## antarcticite (CaCl2·6H2O), (0001) surface plane, Cl termination above 3 H, from the bulk band edges
hybrid DFT (HSE06) results
conduction band minimum below the vacuum level: 2.72 eV

## Sr6ScAl(BO3)6 (#148), point defect V_O, Wyckoff position 18f (0.01, 0.26, 0.19)
hybrid DFT (HSE06) results
transition level ε(2+/0) measured from the VBM: 3.90 eV
transition level ε(2+/0) measured down from the CBM: 2.99 eV
transition level ε(0/−) measured from the VBM: 6.11 eV
transition level ε(0/−) measured down from the CBM: 0.78 eV
transition level ε(−/2−) measured from the VBM: 6.49 eV
transition level ε(−/2−) measured down from the CBM: 0.40 eV

## Sr2Sc2(B2O5)(BO3)2 (P-1), (102) surface, ending in O over O and 2 O
DFT (r2SCAN) results
γ_surf: 0.66 J/m^2

## trigonal selenium (#152), point defect V_Se
r²SCAN+rVV10 with HSE06 band edges results
remark: From another starting structure this defect rearranged the whole cell, so a lower form exists, its energies are upper limits, and its levels may be wrong
emission linewidth at room temperature for hole capture by the -2 charge state: 0.33 eV

## yttrium molybdate (#113), point defect C_O, Wyckoff position 4e at (0.37, 0.87, 0.69)
r²SCAN with HSE06 band edges results
remark: further charges may be stable
unpaired electron count at charge +4: 0.00
unpaired electron count at charge +3: 1
unpaired electron count at charge +2: 0.00
unpaired electron count at charge +1: 1
unpaired electron count at charge -1: 1
unpaired electron count at charge -2: 0.00

## Ca2P2S6 (#14), point defect As_S, Wyckoff position 4e at (0.27, 0.69, 0.95)
r²SCAN with HSE06 band edges results
transition level ε(0/−) measured from the VBM: 1.83 eV
transition level ε(0/−) measured down from the CBM: 2.40 eV

## hexagonal yttrium indium oxide (#185), point defect Zr_Y, at (0, 0, 0), Wyckoff 2a
r²SCAN with HSE06 band edges results
transition level ε(+/0) measured from the VBM: 3.53 eV
transition level ε(+/0) measured down from the CBM: 0.03 eV

## Co2MnGa0.25Sb0.75 (#225), configurationally random alloy
DFT (r2SCAN) results
mean Co–Ga NN distance: 2.53 angstrom
mean Co–Sb NN distance: 2.56 angstrom

## Ag2HgSiTe2Se2 (C2), (100) surface, ending in Ag over Te
r²SCAN+rVV10 results
scalar surface stress ½ Tr f (positive if tensile): 0.2 N/m

## L21 Pd2ZrSn, (111) surface plane, Sn termination above Pd
DFT (r2SCAN) results
WF: 4.52 eV

## cubic antiperovskite Ca3GeO (#221), point defect Ca_i
r²SCAN with HSE06 band edges results
remark: further charges may be stable
unpaired electron count at charge +2: 0.00
unpaired electron count at charge +1: 1

## α-FeP4 (P21/c), (131) surface, ending in 7 P over 5 P
DFT (r2SCAN) results
WF: 5.19 eV